Computed values

[HISS] O vacancy with added F near the interface of SiO2 on the polar faces of GaN, depth 0.7 Å in a-SiO₂ from interface 1 with the Ga face (0001) of GaN (remark: one site in one model; one charge is only metastable; the same calculation in HSE06 missed its lab check): (0/-1) charge transition level above the VBM of GaN = 4.11 eV
[LDA + Kubo-Greenwood on PBEsol geometries] Al-Ti compound Al₂Ti in Cmmm, random vacancies on the Al sublattice, c = 6.2/100 per lattice site, or 9% relative to Al sites only, static ions, directional average (remark: not checked against measurements): ρ0 = 96.4 μΩ-cm, residual electrical resistivity normalized by defect concentration = 15 μΩ cm per % of sites
[DD-PBE0 on HSE06 geometries] m-hafnium dioxide, Cr substituting for Hf, charge -2, spin 2, about C1 symmetry, nucleus: O with 2 Hf at 1.95 to 1.96 Å, 2.61 Å from the atom with the most spin: isotropic hyperfine parameter a for ¹⁷O = -5.05 MHz, anisotropic part b of the ¹⁷O hyperfine interaction (A∥ = a_iso + 2b) = -0.99 MHz, e²qQ/h for ¹⁷O = 1.01 MHz, integrated spin magnetization in the atom's Voronoi volume = 0.026 electrons
[r²SCAN] amorphous phase of In-Ga-Zn-O with 3:1:2 cation stoichiometry, In atom (bonded to 5 O at 2.09 to 2.24 Å), quenched, defect-free, sample ID 2 (remark: such values missed their lab check, which had only other elements; a learned potential made the glass): ¹¹⁵In quadrupolar coupling constant C_Q = 189 MHz, electric-field-gradient (EFG) asymmetry η = 0.75
[HSE06 on r²SCAN geometries] amorphous phase of In-Ga-Zn-O with 2:1:1 cation stoichiometry, In atom (bonded to 6 O; to 5 O without the defect; 2.62 Å from the defect) at interstitial H (charge -1; as a hydroxyl; nearest metals In at 2.4 Å, In at 2.6 Å, Zn at 2.6 Å, In at 2.6 Å and In at 3.3 Å) (remark: such values missed their lab check, which had only other elements; a learned potential made the glass; it may ionize in a larger cell; metals trap two of the electrons, and in HSE06 such forms are almost never as stable as charge +1): ¹¹⁵In quadrupolar coupling constant C_Q = -126 MHz
[r²SCAN-D4/SMD//B3LYP-D4 with 12 explicit outer waters] complexation of aqueous [Ru(OH)₄(H₂O)₂] by H₂O₂ to form [Ru(HO₂)(OH)₃(H₂O)₂] with loss of H₂O, ligand, in any protonation state: peroxide (remark: not checked against measurements, and ωB97M-V/SMD's mean absolute error on binding constants is 1.8 log units): decadic logarithm of Keq at 25 °C = 3.4
[transition-state theory on rev-vdW-DF2//r²SCAN+rVV10] amorphous SiO₂ with 4.1 OH/nm², reaction Ru(dmbd)(CO)3 → Ru(dmbd)(CO)2* + CO (Ru(dmbd)(CO)3 = tricarbonyl(2,3-dimethylbutadiene)ruthenium) at a full inhibitor layer of butylphosphonic acid (bound by BuPO3H2 + OH* → PC4H10O3* + H2O; 3.4 per nm²), 1.45 nm² slab cell, gas phase at 10 Pa (remark: not checked against measurements; from a constrained structure, not a true saddle; one patch of a glass that a learned potential made; the slab has a lower form; with estimated vibrations): log10 of the first-order rate constant for reaction of the adsorbed species, in s⁻¹, at 250 °C = -38.1
[r²SCAN] V_O + F near the interface of a-Al₂O₃ on a-InGaZnO₄, a-InGaZnO₄ side of interface 1, d = 6.4 Å (remark: one site in one model; the defect moves or rebonds away from this site; a lower structure may be missing; not checked against measurements): energy to release F to an interstitial site 6.3 Å into amorphous InGaZnO₄, Fermi level at the VBM of amorphous InGaZnO₄ = -0.33 eV, Eb (positive if bound) vs. interstitial F 6.3 Å into amorphous InGaZnO₄, EF at mid-gap of amorphous InGaZnO₄ = 0.45 eV
[r²SCAN with HSE06 band edges] HfSiO₄ (hafnium orthosilicate) in I4₁/amd, Ga substituting for Si (remark: a charge may not be stable; the carriers may be the host's own; the host's gap may be too narrow; this method missed its lab check): (3-/1-) thermodynamic transition level above the valence band edge = 6.95 eV, (3-/1-) thermodynamic transition level below the conduction band edge = 0.29 eV
[HSE] La-Pt-Zn compound La₃Pt₄Zn₄ in Immm, crystal structure from r²SCAN, cell edges a, b, c in order of increasing length: average Fermi velocity = 5.72 ×10⁵ m/s
[transition-state theory on r²SCAN+rVV10] bare Ru(0001), tetrakis(dimethylamido)titanium adsorbed on a full inhibitor layer of butanethiol (bound by BuSH → C4H9S* + ½ H2; 5.7 per nm²), 1.57 nm² cell (remark: not checked against measurements; with estimated vibrations): lg(k_des/s⁻¹), molecular desorption, T = 150 °C = 12.8
[ωB97M-V//ωB97X-D3(BJ)] loss of F⁺ from gas-phase FeF₂(CO)₂⁺ leaving neutral FeF(CO)₂ (remark: not checked against measurements; a ground state's spin is unsure): fragmentation energy at 0 K = 12.88 eV
[LAK on r²SCAN geometries] amorphous InGaZnO₄, Zn atom (bonded to 4 O; 2.60 Å from the defect) at interstitial H (charge -1; as a hydroxyl; nearest metals Ga at 2.6 Å, Zn at 2.6 Å, Zn at 2.7 Å, In at 3.0 Å and Ga at 3.2 Å) (remark: such values missed their lab check; a learned potential made the glass; it may ionize in a larger cell; metals trap two of the electrons, and in HSE06 such forms are almost never as stable as charge +1; includes a lasting rearrangement of the glass): ⁶⁷Zn NQCC (C_Q) = 24.5 MHz
[ωB97M-V/SMD//B3LYP-D4] second transition state for H₃PO₄-assisted hydrolysis of the Si–N bond in the silicon nitride cluster model Si(NH₂)(OH)₂-NH₂ in aqueous solution, 3 further explicit waters, etchant at 1 mol/L, associative path; at this point: H transfer: bond order (Wiberg) of the Si–N linkage to the departing fragment = 0.42, partial charge on the central Si from IAO population analysis = 1.83 e, partial charge on the leaving nitrogen from intrinsic atomic orbital analysis = -0.77 e
[PBE0-D3(BJ)/SMD//B3LYP-D4] cleavage of the Si–O bond of SiH₃-OH by F⁻ in water, associative attack at 1 molar etchant, with 3 more water molecules included explicitly (remark: this method missed its lab check): reactant-complex free energy at 25 °C, referenced to the free reactants = 18.1 kJ mol⁻¹, ΔG_TS1 relative to the sum of the isolated reactants (Si–F bond making, T = 25 °C) = 45.3 kJ mol⁻¹, Gibbs energy of the addition intermediate at 25 °C measured from the isolated reactants = 30.7 kJ mol⁻¹, free energy of the product complex with respect to the isolated reactants at 25 °C = 31.8 kJ mol⁻¹
[r²SCAN-D4//ωB97X-D3(BJ)] the gas-phase dissociation MnMe(CO)4 → Mn(CO)4 + CH3 (remark: not checked against measurements; a ground state's spin is unsure): ΔE_diss(0 K) = 2.05 eV